Calculated properties

| crystal | space group | system | theory | remark | result |
|---|---|---|---|---|---|
| reaction Cu(hfac)(vtms)(g) + 1/2 chd(g) → Cu(s) + Hhfac(g) + vtms(g) + 1/2 C6H6(g) | - | Hhfac: hexafluoroacetylacetone (enol), chd: 1,3-cyclohexadiene, hfac: hexafluoroacetylacetonate, vtms: vinyltrimethylsilane, SiC5H12 | rev-vdW-DF2 | this method missed its lab check, putting depositions too far uphill | reaction energy from total electronic energies -0.13 eV; free energy change of the reaction at 200 °C, 1 bar of each gas -1.01 eV; free energy change of the reaction at 300 °C, 1 bar of each gas -1.18 eV; free energy change of the reaction at 400 °C, 1 bar of each gas -1.35 eV |
| W(CH3) on Si-terminated tetragonal WSi2(112) with 4.8 CH nm⁻² preadsorbed | - | slab area 1.24 × 10⁻¹⁴ cm² per cell | rev-vdW-DF2 | the surface itself rearranges | sum of net atomic Bader charges over the adsorbate 0.09 e; change in work function due to adsorption 0.11 eV; ω_max of the adsorbate (harmonic) 2995 cm⁻¹ |
| reaction AlH3(N(CH3)3)* → AlH2(N(CH3)3)* + H* on Ru(0001) precovered with 3.1 Me-amd per nm² | - | 1.59 nm² cell, Me-amd: N,N'-dimethylacetamidinate | harmonic transition-state theory on RPBE//rev-vdW-DF2 | may be too fast, as any rise to the separated fragments isn't counted | log₁₀ of the reaction probability per gas-surface collision at 300 °C, without blocking by the layer -9.9 |
| (OH + H)/Si0.5Ge0.5(100) (Si–OH and Ge–H on each dimer, alternate sides of the row) | - | C atom (in C4H10Al; bonded to 2 H, C and Al; one of 2 alike) of reacted AlEt3 (split into C4H11AlO (with OH from the slab, with no bond to the surface) and C2H5 (on Si)), θ = 0.82 nm⁻² | r2SCAN on r2SCAN+rVV10 geometries | one random arrangement of the alloy; other products may be lower | ground-state partial charge on C from Bader analysis -0.68 e; atoms-in-molecules (AIM) charge on C with the core vacancy present and its charge counted -1.34 e; Bader electrons gained by the adsorbate upon core-hole creation (overestimates the charge transfer) 0.12; range (max − min) of C 1s shifts over like atoms in the initial-state approximation 0.06 eV |
| gas-phase dissociative ionization e⁻ + Zr(OMe)4(NHMe2) → Zr(OMe)4⁺ + HNMe2 + 2 e⁻ | - | - | ωB97M-V//ωB97X-D3(BJ) | not checked against measurements | thermochemical threshold at 0 K 9.71 eV |
| amorphous 1:3:6 indium-gallium-zinc oxide | - | O atom (bonded to 1 Ga and 2 Zn; 3.63 Å from the defect) at interstitial H (charge +1; as a hydroxyl; nearest metals Ga at 2.2 Å, Zn at 2.3 Å, Zn at 2.3 Å, Zn at 2.7 Å and Zn at 2.8 Å) | HSE06 on r2SCAN geometries | such values missed their lab check; a learned potential made the glass; includes a lasting rearrangement of the glass | electric quadrupole coupling constant C_Q of the O-17 nucleus 5.73 MHz |
| amorphous indium gallium zinc oxide (In:Ga:Zn = 1:1:4 in atomic ratio) with interstitial fluorine | - | site where it relaxes to a fluoride ion in the -1 charge state, d(F–Zn) = 2.12 Å, d(F–In) = 2.20, 2.45 Å, E_F = E_C, μ_F = ½E(F2) | DD-PBE0 | a learned potential made the glass; not checked against measurements; one site in one model | E_f (q = -1) -4.00 eV |
| zincblende zinc selenide | - | Li_Zn defect, charge -1, atom: Se with 3 Zn at 2.41 Å and 1 Li at 2.47 Å, 2.5 Å from the defect | r2SCAN ΔSCF | such values missed their lab check, which had only other elements | Se 3d BE shift vs. pristine crystal -0.72 eV; initial-state term of ΔE_B(Se 3d) (defective minus perfect crystal) -0.82 eV; ΔE_B(Se 3d) due to final-state effects (vs. the pristine host) 0.10 eV |
| Sc-terminated ScSi(010) with one Si atom 5.4 Å below the surface replaced by Hf | - | lattice parameters c < a < b | BEEF-vdW on rescaled rev-vdW-DF2 geometries | the same calculation in rev-vdW-DF2 missed its lab check on pure metals; run without spin, though it may be magnetic | ΔE_sub (Hf from Hf(s), Si to Si(s)) 3.74 eV |
| hydroxylated (0001) surface of hexagonal La2O3 with 10.0 OH groups per nm² | - | Al atom (in C2H6Al; bonded to 2 C, and to 2 O of the surface) of the adsorbed product of the step O-H* + AlMe3 → O-AlMe2* + CH4, θ = 0.83 nm⁻² | r2SCAN+rVV10 | one of several forms of this termination; the surface is metastable, as it has a lower form; the product may have lower forms | minimum bond distance r_min(Al–C) 1.99 Å; longest Al–C bond length 2.00 Å; shortest Al(adsorbate)–O(surface) bond length 1.76 Å; longest adsorbate–surface Al–O bond 1.86 Å; z coordinate relative to the highest non-hydrogen atom of the slab without adsorbate 1.1 Å |
| isolated Ru atom adsorbed at the B-type ledge of Ag(111) (triangular microfacet geometry) | - | - | transition-state theory on RPBE with r2SCAN+rVV10's prefactor | the same calculation in r2SCAN+rVV10 missed its lab check on barriers; the adatom is metastable, as it's lower once it enters or rearranges the surface | step-down hop rate per path at 25 °C 350 s⁻¹; step-down hop rate per path at 100 °C 32000 s⁻¹; step-down hop rate per path at 250 °C 5.3e+06 s⁻¹; step-down hop rate per path at 400 °C 9.1e+07 s⁻¹ |
| quartz (silica) | P3221 | Os_Si defect, charge +2, spin 1, about C2 symmetry, nucleus: O with 1 Si at 1.74 Å and 1 Os at 1.78 Å, 1.78 Å from the atom with the most spin, mean of 2 alike | hybrid DFT (HSE06) | the ground state is unsure | ¹⁷O A-tensor eigenvalue of smallest magnitude 10.4 MHz; ¹⁷O A-tensor eigenvalue of intermediate magnitude -17.3 MHz; ¹⁷O principal hyperfine coupling constant (largest in magnitude) -29.7 MHz; core correction A_1c to the ¹⁷O Fermi-contact hyperfine coupling 16.5 MHz |
| rutile tin dioxide | - | Y_Sn defect, total magnetic moment 1 μB for q = 0 and 0 μB for q = -1 | HISS | from an extrapolated curve; such barriers missed their lab check, and real ones can be far lower | Marcus barrier for electron capture in charge state 0 0.38 eV; ΔE_b for hole capture, q = -1 (classical, from potential energy curves along the configuration coordinate) 0.01 eV; nonradiative hole capture barrier in the Marcus approximation, charge state -1 before capture 0.01 eV |
| surface reaction CCCH2O_ads → CCCHO_ads + H_ads on single-crystal Ir(100) | - | - | rev-vdW-DF2 | this method missed its lab check | activation energy (E_a) relative to the adsorbed reactant state 0.86 eV |
| wurtzite gallium nitride | - | Ca_Ga-Mn_Ga complex, most stable geometry for each charge state | hybrid DFT (HSE06) | not checked against measurements | ΔE_f (q = -1, E_F = E_VBM) at a hydrostatic volume change ΔV/V_0 = -1.5% 230 meV; ΔE_f (q = -1, E_F = E_VBM) at a hydrostatic volume change ΔV/V_0 = +1.5% -227 meV; change in defect formation energy at -2% biaxial strain in the (001) plane for charge state -1, with the Fermi level at the VBM 490 meV; change in defect formation energy at +2% biaxial strain in the (001) plane for charge state -1, with the Fermi level at the VBM -746 meV; strain-induced shift in formation energy for the lowest-energy defect orientation, uniaxial stress along [100], -1% strain, q = -1, E_F = E_VBM 46 meV; strain-induced shift in formation energy for the lowest-energy defect orientation, uniaxial stress along [100], +1% strain, q = -1, E_F = E_VBM -146 meV |
| wurtzite CdS (P6₃mc) containing 1.2×10²¹ cm⁻³ of Br on the S site (6.25% substitution) | - | periodically arranged neutral impurities, cell dimensions from r2SCAN+rVV10 for the undoped crystal, no spin-orbit interaction | TASK on r2SCAN geometries | the same calculation in HSE06 missed its lab check | computed ΔE_g (undoped host, same electron density, jellium background) -0.106 eV; absorption-edge blueshift for the pristine host with as many added electrons and a uniform compensating background 1.230 eV; electron optical effective mass (undoped host, same electron concentration, jellium background) 0.521 m_0; intraband plasma frequency of the pure host at equal electron doping with a homogeneous neutralizing background 1.82 eV |
| O vacancy occupied by a single H atom in amorphous In-Al-Zn-O (In:Al:Zn = 3:1:2) | - | averaged over sites | DFT (r2SCAN) | a learned potential made the glass; not checked against measurements; in r2SCAN it would probably ionise first at some sites | minimum one-step diffusion barrier for H hopping between metal neighbors in the +1 charge state 1.33 eV; easiest single-hop barrier for conversion of metal-bound hydrogen to hydroxyl, charge state +1 0.98 eV |
| ferroelectric Pca2_1 Hf0.5Zr0.5O2(001) film sandwiched between V(110) electrodes under short-circuit conditions | - | 8 cation planes thick, ordered alloy, bcc V strained to fit the film, abrupt single-domain model, polarization counted from cubic fluorite, polarized from bottom to top, with one O moved from the film's outermost layer into the electrode at the top interface, one per 79 Å², neutral cell | PBEsol on r2SCAN+rVV10 geometries | the same calculation in r2SCAN+rVV10 missed its lab check | ΔE for O transfer (film → electrode) 0.28 eV |
| bare Si(111), with adatoms and rest atoms (2×2) | - | Si atom (in Cl3Si; bonded to 3 Cl, and to Si of the surface) of reacted SiCl4 (split into Cl3Si (on Si) and Cl (on Si)), θ = 0.65 nm⁻² | r2SCAN on r2SCAN+rVV10 geometries | the real surface's full reconstruction is left out; other products may be lower | ground-state partial charge on Si from Bader analysis 1.86 e; atoms-in-molecules (AIM) charge on Si with the core vacancy present and its charge counted 1.34 e; Bader electrons gained by the adsorbate upon core-hole creation (overestimates the charge transfer) 0.54 |
| gallium zinc oxide (amorphous, 1 Ga per 5 Zn) | - | Zn atom (bonded to 4 O; 3.86 Å from the defect) at interstitial H (charge -1; as a hydroxyl; nearest metals Ga at 2.2 Å, Ga at 2.5 Å, Zn at 2.6 Å, Zn at 2.6 Å and Zn at 2.9 Å) | DFT (r2SCAN) | not checked against measurements; a learned potential made the glass; it may ionize in a larger cell; metals trap two of the electrons, and in HSE06 such forms are almost never as stable as charge +1; without the cell's charged background, about 0.2 eV higher per unit of positive charge; with the core hole its sign may differ | ΔE_B(Zn 1s, initial state) with respect to the pristine-film Zn average 0.31 eV; initial-state contribution to the Zn 1s binding energy shift, referenced to the same atom with no defect present 0.09 eV |
| one Sr adatom on free-standing monolayer 1H-MoS2 with a pore made by emptying the three S columns around one ring | - | as-landed position, N_sheet = 75 with PBC | HSE06+rVV10 on r2SCAN+rVV10 geometries | - | absolute HOMO level on the vacuum scale, atom side -5.04 eV; bottom empty electronic level, measured from the vacuum level on the side where the atom sits -3.91 eV |
| surface reaction SiH3CH3(ads) → SiH2CH3(ads) + H(ads) on Ni/Si-terminated NiSi(111) initially covered with 6.9 Cl adatoms per nm² | - | slab area 1.16 × 10⁻¹⁴ cm² per cell | r2SCAN+rVV10//rev-vdW-DF2 | the same calculation in rev-vdW-DF2 missed its lab check on clean surfaces' barriers; the saddle has no imaginary mode on a rigid slab; the surface itself rearranges; it binds differently on the clean surface | change in transition-state energy from the clean surface, with both energies relative to the gas -0.09 eV |
| zincblende ZnS(110) surface with one H2S adsorbed per surface Zn atom and 1/3 of the molecules dissociated to SH + H | - | band of the S-H stretch of weakly hydrogen-bonded SH bonded to three Zn (one mode per cell) at the reacting site before the step S-H* + HfCl4 → S-HfCl3* + HCl, computational cell 1.2 nm² in area | DFT-PBEsol | not checked against measurements | IR intensity per cell with the field normal to the surface 6.6 km/mol |
| chlorine substituting for oxygen in amorphous indium zinc oxide with In:Zn = 2:1 | - | averaged over sites | hybrid DFT (HSE06) | a learned potential made the glass; not checked against measurements; only 4 of 8 sites gave a value; a lower hop is often missed; one hop doesn't show how mobile it is; the sites that gave a value needn't be typical | lowest energy barrier for one Cl jump between sites at charge state +1 1.58 eV |